formula  symmetry  system  method  remark  result
NiAl  Pm-3m  He migration by the interstitial mechanism  r2SCAN meta-GGA  not checked against measurements  migration barrier for diffusion in three dimensions (without zero-point energy) 0.05 eV; migration barrier for diffusion in three dimensions (with zero-point energy) 0.01 eV
a bilayer of GaSe-type Ga2SeTe (Se-Ga-Ga-Te from the bottom) on SnSe2 in AbC AccA stacking  -  sites lettered from the bottom, anions in capitals, strained to a common lattice  r²SCAN+rVV10  not checked against measurements  interlayer spacing between the facing atomic planes 3.205 Å; electrostatic potential step (vacuum above minus below) 431.3 mV; interlayer shear mode of rigid layers 13.6 cm-1; interlayer breathing mode of rigid layers 24.9 cm-1; electron transfer from the lower layer to the upper -2.94 ×10¹² cm⁻²
wet-etch step in which aqueous HF2⁻ cleaves the SiC or SiCO model cluster Si(OH)3-CH2Si(OH)3 at the Si-C bond  -  3 added explicit waters, c(etchant) = 1 mol/L, along the associative path  ωB97M-V/SMD//B3LYP-D4  this method missed its lab check  electronic energy of the reactant complex relative to the separated reactants -71.6 kJ/mol; electronic energy of the first transition state relative to the separated reactants (Si-F forms) -28.1 kJ/mol; electronic energy of the intermediate relative to the separated reactants (adduct) -47.8 kJ/mol; electronic energy of the second transition state relative to the separated reactants (Si-C breaks and H transfer) 58.2 kJ/mol; electronic energy of the product complex relative to the separated reactants -176.3 kJ/mol
the reaction Mo((CH3)3CNH2)((CH3)3CN)(NH)* → Mo((CH3)3CN)(NH)* + (CH3)3CNH2* on Mo/N-terminated β-Mo2N(001)  -  -  RPBE//rev-vdW-DF2  -  activation barrier from the adsorbed reactant 0.37 eV
amorphous In-Ga-Zn-O (In:Ga:Zn = 1:3:6)  -  O atom (bonded to 2 Ga and 1 Zn; 3.27 Å from the defect) at interstitial H (charge +1; as a hydroxyl; nearest metals Zn at 2.4 Å, Zn at 2.4 Å, Zn at 2.6 Å, Ga at 2.8 Å and Zn at 2.8 Å)  r2SCAN meta-GGA  not checked against measurements; a learned potential made the glass; includes a lasting rearrangement of the glass; without the cell's charged background, about 0.2 eV higher per unit of positive charge; with the core hole its sign may differ  initial-state O 1s binding-energy shift (relative to its element's mean in the defect-free film) -0.02 eV; initial-state O 1s binding-energy shift (relative to the same atom without the defect) 0.05 eV
zinc-blende AlAs  F-43m  Cr on Al's site, net spin 2 μB at charge +1 and 3 μB at charge 0  HSE06 hybrid DFT  may be a broken-symmetry spin state  mass-weighted displacement ΔQ between the charge states (+1/0) 2.51 amu^½ Å; largest displacement of an atom between the charge states (+1/0) 0.13 Å
gaseous WO2(OH)  -  name: hydroxodioxotungsten  G0W0@ωB97X-D3(BJ)//ωB97X-D3(BJ)  not checked against measurements  binding energy of occupied level 1 (counted from the highest, with levels of like energy grouped) 9.7 eV; binding energy of occupied level 2 (counted from the highest, with levels of like energy grouped) 11.5 eV; binding energy of occupied level 3 (counted from the highest, with levels of like energy grouped) 12.2 eV; binding energy of occupied level 4 (counted from the highest, with levels of like energy grouped) 12.5 eV; binding energy of occupied level 5 (counted from the highest, with levels of like energy grouped) 13.2 eV; binding energy of occupied level 6 (counted from the highest, with levels of like energy grouped) 13.6 eV
monolayer MoTe2 with an adsorbed Mg_6 cluster  -  most stable configuration found, no reaction with the surface  HSE06+D3(BJ)//r²SCAN+rVV10  the same calculation in r2SCAN+rVV10 missed its lab check; the program warned about an electronic state  binding energy per atom against isolated adatoms (positive if bound) 0.50 eV; binding energy per atom against free atoms (positive if bound) 0.98 eV; energy to split into adsorbed clusters of 4 and 2 atoms 0.91 eV
non-crystalline In-Zn oxide of metal composition In:Zn = 1:2  -  Zn atom (bonded to 4 O at 1.92 to 1.98 Å), quenched sample no. 3, free of defects  r2SCAN meta-GGA  such values missed their lab check; a learned potential made the glass  quadrupole coupling C_Q of ⁶⁷Zn 17.6 MHz; field-gradient asymmetry η 0.39
dried a-SiO2 slab with a free OH coverage of 1.4 nm⁻² and strained Si exposed at the surface  -  N atom (bonded to H, C and Si, and to Si of the surface) of intact adsorbed SiH2(NHtBu)2, at a coverage of 0.69/nm²  r²SCAN+rVV10  one small patch, and a learned potential made the glass; the surface is metastable, as it has a lower form  bond length N-H 1.02 Å; bond length N-C 1.55 Å; bond length N-Si 1.86 Å; bond length N-Si (to the surface) 1.94 Å; height above the adsorbate-free surface's top heavy atom 0.4 Å
single C atom inserted into amorphous TaC  -  one cell, lowest-energy site, 5 × Ta at 2.13, 2.15, 2.19, 2.20, 2.36 Å, zero-point energy not included  RPBE on rescaled r²SCAN geometries  not checked against measurements; the glass itself settled at a site, which makes this unsure; a cell of the glass isn't fully settled; a most stable site has a host atom moved to another place, and a lower one may have been missed; a learned potential made the glass  solution energy at the most stable site (per atom, from diamond) -0.86 eV
amorphous In-Ga-Zn-O (In:Ga:Zn = 5:1:6)  -  O atom (bonded to 2 In and 2 Zn; to 1 In and 3 Zn without the defect; 2.58 Å from the defect) at an O vacancy holding one H (charge +1; as H on metal; the missing O was bonded to 1 In and 2 Zn; nearest metals Zn at 1.9 Å, Zn at 2.0 Å, In at 2.3 Å, Zn at 2.8 Å and Zn at 3.1 Å)  r2SCAN meta-GGA  such values missed their lab check; a learned potential made the glass; includes a lasting rearrangement of the glass  quadrupole coupling C_Q of ¹⁷O 1.46 MHz; field-gradient asymmetry η 0.87
one adsorbed Zn atom on an Fe(100) substrate  -  -  RPBE  -  distance to the nearest Fe atom (at its lowest site) 2.56 Å; height above the clean surface's outermost atom (at its lowest site) 1.40 Å; Bader charge (at its lowest site) -0.14 e; magnitude of its Hirshfeld spin moment (at its lowest site) 0.13 μB
aqueous conversion of [Y(C2O4)(OH)(H2O)5] (dodecahedral, singlet, ligand bound by 2 carboxyl O) to [Y(C2O4)(OH)(H2O)4] (pentagonal bipyramidal, singlet, ligand bound by 2 carboxyl O)  -  balanced by liquid water; ligand, in any protonation state: oxalate  ωB97M-V/SMD//B3LYP-D4 with no outer waters  not checked against measurements  standard Gibbs energy change at 25 °C -7.9 kJ/mol
bare bixbyite In2O3(111)  -  recoil ejection of O from the surface, kick 25° from the outward normal at a random open azimuth to the outermost O, which has 3 O-In bonds to the surface, 1.78 nm² cell at 0 K, single trajectory after a 7.03 eV recoil  r²SCAN molecular dynamics  -  greatest force pulling the O back 4.33 eV/Å; rise of the O at the greatest force 0.96 Å; angle of its flight from the normal (as the O comes clear) 50 degrees; kinetic energy of its lateral motion (as the O comes clear) 0.49 eV; kinetic energy of the slab (as the O comes clear) 0.73 eV; largest displacement in the slab (as the O comes clear) 0.43 Å
Pca2₁ Hf0.5Zr0.5O2 with 12.5% Sc on cation sites, compensated by vacancies on 3.12% of O sites  -  uniform switching with polar-spacer interchange, (001) film, ε_biax = +2%, one quasirandom Hf14Zr14Sc4O62 cell  DFT (PBEsol)  the same calculation in r2SCAN+rVV10 missed its lab check; real films switch at far lower fields  intrinsic coercive field from the path's steepest slope (forward) 21.2 MV/cm; intrinsic coercive field from the path's steepest slope (backward) 14.3 MV/cm
the aqueous cleavage of the W-O bond of WO2(OH)-OWO2OH (a cluster model of WO3) by HF2⁻  -  3 further explicit waters, etchant at 1 mol/L, a path on which the metal first binds the new group  ωB97M-V/C-PCM//B3LYP-D4  this method missed its lab check; the metal has fewer neighbors than in many solids, so may react far more easily than its film; the metal may hold too few waters; ωB97M-V's barriers on metals are below measured ones; forms with a further bridge, which can be much lower, were left out  Gibbs energy barrier at 25 °C (largest rise from the reactants or any minimum reached first) 56.7 kJ/mol; log10 of the Eyring rate per bond in s⁻¹ (25 °C, 1 mol/L of etchant) 2.9
amorphous In-Ga-Zn-O (In:Ga:Zn = 10:1:1)  -  In atom (bonded to 6 O; 3.68 Å from the defect) at interstitial H (charge -1; as H on metal; nearest metals In at 1.7 Å, In at 2.0 Å, In at 3.1 Å, In at 3.5 Å and Ga at 3.7 Å)  r2SCAN meta-GGA  such values missed their lab check, which had only other elements; a learned potential made the glass; usually not the lowest form at this charge  quadrupole coupling C_Q of ¹¹⁵In 175 MHz; field-gradient asymmetry η 0.51
interstitial H near the interface of amorphous SiO2 on β-Ga2O3(010)  -  2.1 Å into the β-Ga2O3 from interface 2, bonded to 1 O at charge +1, bonded to 1 O at charge -1  r2SCAN meta-GGA  one site in one model; shallow levels aren't counted  stable charge across the gap of β-Ga2O3 1 e
reaction Rh(EtCp)(CO)2* → Rh(EtCp)(CO)* + CO* on Rh(111) precovered with 10.2 H per nm²  -  1.57 nm² of surface per periodic cell  harmonic transition-state theory on optB88-vdW//rev-vdW-DF2  the same calculation in rev-vdW-DF2 missed its lab check on clean surfaces' barriers; may be too fast, as any rise to the separated fragments isn't counted  log10 of the forward rate constant in s⁻¹ (200 °C) 13.0; log10 of the forward rate constant in s⁻¹ (300 °C) 13.0; log10 of the forward rate constant in s⁻¹ (400 °C) 13.0; log10 of the reaction probability per collision from the gas (300 °C, if the layer doesn't block it) 0.0
W(110) surface, no adsorbates or surface termination groups  -  reaction Ti(NMe2)3* → Ti(NMe2)2* + NMe2* (further dissociation; following Ti(NMe2)4 → Ti(NMe2)3* + NMe2*; the grafted Ti is bonded to four W of the surface), cell cross-section 1.13 nm² parallel to the surface  transition-state theory on RPBE//r²SCAN+rVV10  not checked against measurements  log10 of the rate constant of crossing the barrier in s⁻¹ (100 °C) 9.3; log10 of the rate constant of crossing the barrier in s⁻¹ (200 °C) 10.1; log10 of the rate constant of crossing the barrier in s⁻¹ (300 °C) 10.6; log10 of the rate constant of crossing the barrier in s⁻¹ (400 °C) 10.9
unsupported 8-cation-layer Hf0.5Zr0.5O2 (112) slab cleaved from the tetragonal P42/nmc phase  -  indexing cell: 3.6 × 3.6 × 5.2 Å, cation order: alternating Hf/Zr planes, HCl coverage: 3 per 37 Å² cell on each face  r²SCAN+rVV10  not checked against measurements; it may have no barrier to the lower form; sensitive to the arrangement of H; only metastable; the k-mesh can miss a band edge  ionisation energy (face with the higher vacuum level) 8.10 eV; ionisation energy (face with the lower vacuum level) 7.95 eV; electron affinity (face with the higher vacuum level) 4.36 eV; electron affinity (face with the lower vacuum level) 4.21 eV
vacant O site with NH introduced, near the interface of amorphous Al2O3 on amorphous SiO2  -  1.2 angstroms inside the Al2O3 (amorphous) from interface 1  HSE06 hybrid DFT  one site in one model; the passivant doesn't stay bonded at the defect; not checked against measurements  binding energy (positive if bound) relative to a free NH radical (charge +1 before and after) 4.50 eV
the gas-phase dissociation Se(NH2)(OtBu) → Se(NH2) + OtBu  -  -  CCSD(T)//ωB97X-D3(BJ)  not checked against measurements  bond dissociation energy at 0 K 2.40 eV